Computed values

Au₂HgS₄ (P-1); r2SCAN+rVV10; formation energy: 0.0 eV per atom
Na2NiFe2O5 (R3m); r2SCAN+U (remark: the magnetic order is undecided); largest atomic moment: 4.02 μB; magnetisation: 0.22 T; lead of parallel spins over the best other order: -26 meV per magnetic atom
PdSc₂Si₂ (P4/mbm); r2SCAN meta-GGA; density: 4.96 g/cm³; energy above competing phases: 18 meV/atom; cohesive energy: 5.25 eV/atom; states at Fermi level: 0.50 per eV per atom
Br₃Ga (P2₁/c); r2SCAN+D4; computed band gap: 3.8 eV
Cs₂NiO₃ (Cmcm); r2SCAN meta-GGA; formation energy: -1.2 eV per atom
FeRh₈ (I4/mmm); r2SCAN meta-GGA; volume: 14 Å³ per atom
AsLa (Cmcm); DFT (PBE); density: 6.30 g/cm³; energy above competing phases: 175 meV/atom; cohesive energy: 4.99 eV/atom; states at Fermi level: 0.08 per eV per atom; vs expt.: AsLa (Fm-3m): cohesive energy 5.384 eV per atom (heats of formation)
Ba₂O₄Ti (I4/mmm); HSE06 hybrid DFT; computed band gap: 3.3 eV
Ba₅Bi₂I₄O₆ (C2/m); HSE06 hybrid DFT; computed least direct gap: 3.86 eV
BaS₄Sr (C2); HSE06 hybrid DFT; computed band gap: 2.6 eV
TcO(SeO₄)·H₂O (C2); r2SCAN meta-GGA; volume: 12 Å³ per atom
LaRhSbO6 (P312); r2SCAN meta-GGA; volume: 14 Å³ per atom